Formula & Space group & Case & Method & Remark & Result \\
\hline
RbLiMg3O4 & Cm & - & DFT-HSE06 & - & calculated energy band gap 5.15 eV \\
Ag1 Cu1 Ir1 Ti1 & No. 216 & - & DFT-r2SCAN & - & formation energy -0.19 eV atom⁻¹ \\
Cu4 Zn1 Zr1 & No. 216 & - & DFT-r2SCAN & - & ρ_calc 8.385 g cm⁻³; avg. NN distance r_NN 2.565 Å; a-axis lattice constant 6.878 Å; average distance from the Zn site to its 16 nearest neighbors 2.882 Å \\
S5 Se3 Sn3 Ti1 & No. 156 & - & DFT-HSE06 & - & calculated energy band gap 0.94 eV \\
Mo1 Te6 V2 & No. 12 & - & r²SCAN+SOC & doubtful: it includes the strain energy of another functional's geometry & formation energy -0.32 eV atom⁻¹ \\
Cd2 Hg1 S1 Te3 Zn1 & No. 25 & - & DFT-r2SCAN & - & effective mass of electrons 0.07 m_0 \\
Nb1 Rb1 Se4 Tl2 & No. 121 & - & r²SCAN+rVV10 & - & cell volume per atom 31.8 Å^3/atom \\
Al3 Bi3 Cd2 Se3 Zn1 & No. 8 & - & DFT-PBEsol & - & Hill shear modulus 20.30 GPa; aggregate Young's modulus Y (VRH) 53.20 GPa; Poisson's ratio (Hill) 0.310; polycrystalline longitudinal sound velocity 3.534 km/s; aggregate shear-wave velocity V_S 1.854 km/s; Θ_D (elastic) 201.1 K \\
VCrSe4 & P2/m & - & DFT-r2SCAN & doubtful: it includes the strain energy of another functional's geometry & alloy formation enthalpy from the P3̄m1 parent compounds VSe₂ and CrSe₂ 6.654 meV atom⁻¹ \\
PbSnSSe & R3m & +2.4% biaxial strain in the (0001) plane, other dimensions held & DFT-HSE06 & doubtful: a control may not isolate what it is meant to, or may not be quite as described & total energy per atom referenced to zero strain 9.969 meV atom⁻¹; mean in-plane stress (negative in compression) 2.439 GPa \\
In2 Li1 Na1 Se4 & No. 82 & - & PET-OMAD-S+D3(BJ) (machine-learned potential) & - & C44 12.69 GPa; Poisson's ratio (Hill) 0.412; polycrystalline longitudinal sound velocity 3.110 km/s; aggregate shear-wave velocity V_S 1.202 km/s; Θ_D (elastic) 135.4 K \\
Al3 Ga1 S2 Se4 & No. 8 & - & MACE-MPA-0 (machine-learned potential) & - & Hill shear modulus 9.28 GPa; aggregate Young's modulus Y (VRH) 24.88 GPa; Γ-point frequency of the computational cell's topmost phonon branch 453.7 cm⁻¹; alloy formation enthalpy from the I41md parent compounds Ga₂SSe₂ and Al₂SSe₂ 1.562 meV atom⁻¹; Poisson's ratio (Hill) 0.340; polycrystalline longitudinal sound velocity 3.496 km/s \\
La1 O6 Sr2 Ta1 & No. 148 & using the Ca₂LaTaO₆ cell parameters & DFT-HSE06 & - & softest optical mode frequency at q = 0 (negative if unstable) 11.38 cm⁻¹ \\
Nb3 Ni2 & No. 139 & using the Nb₃Pd₂ cell parameters & DFT-HSE06 & without LO-TO splitting & highest Γ-point phonon frequency 180 cm⁻¹ \\
Bi1 Cd1 Cs1 & No. 129 & [100], [001] shear strain component = +5.4% & DFT (LDA) & - & DOS within ~0.2 eV of E_F 0.113 states/eV per atom; total energy per atom referenced to zero strain 1.537 meV atom⁻¹; τ 0.274 GPa \\
Al1 Mg1 Pt2 Sr1 & No. 119 & using the CaMgPt₂Al cell parameters & DFT-HSE06 & - & DOS within ~0.2 eV of E_F 0.334 states/eV per atom \\